Computed values

Q: What does transition-state theory on optB88-vdW//r2SCAN+rVV10 give for the reaction O-[C3H9Si]* + Cu(hfac)2 → O-Cu(hfac)* + [C3H9Si]hfac (Cu(hfac)2 = bis(hexafluoroacetylacetonato)copper) at a full inhibitor layer of (dimethylamino)trimethylsilane (bound by SiMe3(NMe2) + H* → SiC3H9* + C2H7N; 2.8 per nm²) on a-SiO2 (4.1 OH/nm²) (lateral cell area 1.45 nm², under 10 Pa of gas) (remark: not checked against measurements; crowded by its periodic images; one patch of a glass that a learned potential made; the slab has a lower form; with estimated vibrations)?
A: The base-10 logarithm of the unimolecular rate constant from the adsorbed state in s⁻¹ at 250 °C is -11.8.

Task: estimate the transition-state theory on rev-vdW-DF2//r2SCAN+rVV10 result for the reaction InCp → In* + C5H5* (InCp = (cyclopentadienyl)indium) on a-HfO2 (6.7 OH/nm²) (lateral cell area 1.19 nm², under 10 Pa of gas) (remark: this method missed its lab check on sticking probabilities; one patch of a glass that a learned potential made; with estimated vibrations).
Answer: base-10 logarithm of the unimolecular rate constant from the adsorbed state in s⁻¹ at 250 °C 6.4

Task: estimate the transition-state theory on rev-vdW-DF2//r2SCAN+rVV10 result for the reaction [C4H11O3Si]H* + Hf(NMe2)4 → [C4H11O3Si]Hf(NMe2)3* + HNMe2 (Hf(NMe2)4 = tetrakis(dimethylamido)hafnium) at a full inhibitor layer of butyltrihydroxysilane (bound by Si(nBu)(OH)3 → SiC4H11O3* + ½ H2; 5.4 per nm²) on clean copper (111) surface (lateral cell area 1.48 nm², under 10 Pa of gas) (remark: not checked against measurements; from a constrained structure, not a true saddle; the reference layer relaxed to a lower form; with estimated vibrations).
Answer: base-10 logarithm of the unimolecular rate constant from the adsorbed state in s⁻¹ at 250 °C -37.0

Task: estimate the transition-state theory on rev-vdW-DF2//r2SCAN+rVV10 result for the reaction [C6H6N]* + RuCpEt(CO)2 → Et* + [C6H6N]Ru(C5H5)(CO)2 (RuCpEt(CO)2 = dicarbonyl(cyclopentadienyl)(ethyl)ruthenium) at a full inhibitor layer of aniline (bound by aniline → C6H6N* + ½ H2; 4.5 per nm²) on bare TiN(100) surface (lateral cell area 1.78 nm², under 10 Pa of gas) (remark: not checked against measurements; from a constrained structure, not a true saddle; with estimated vibrations).
Answer: base-10 logarithm of the unimolecular rate constant from the adsorbed state in s⁻¹ at 250 °C -49.3